DFT results

C14 YOs2 (P63/mmc) / r2SCAN / C11 296 GPa / C12 209 GPa / C13 186 GPa / C33 276 GPa / C44 57.0 GPa
LaY₃Cu₄ (P4/mmm) / r2SCAN / C11 114 GPa / C12 47.7 GPa / C13 46.9 GPa / C33 115 GPa / C44 29.6 GPa / C66 32.6 GPa
(NH₄)₂(N₂H₆)(SO₄)₂ (P1̄) / r²SCAN+rVV10 / C44 12.0 GPa / C55 16.3 GPa / C66 12.5 GPa / C14 -3.3 GPa / C15 6.8 GPa / C16 3.3 GPa
VMnIr₆ (P4/mmm) / r2SCAN / C11 607 GPa / C12 111 GPa / C13 223 GPa / C33 511 GPa / C44 253 GPa / C66 143 GPa
LaCuSnS₃ (P2₁/m) / r2SCAN / C46 -4.5 GPa
BaSrSi4 (Pnma) / r2SCAN / C44 21.0 GPa / C55 26.9 GPa / C66 23.8 GPa
Bi₇O₅F₁₁ (C2) / r2SCAN / C11 118 GPa / C12 42.9 GPa / C13 43.5 GPa / C22 85.9 GPa / C23 38.0 GPa / C33 147 GPa
V₄Ru₅Ge (P4/mmm) / r2SCAN / C11 365 GPa / C12 181 GPa / C13 188 GPa / C33 365 GPa / C44 94.5 GPa / C66 112 GPa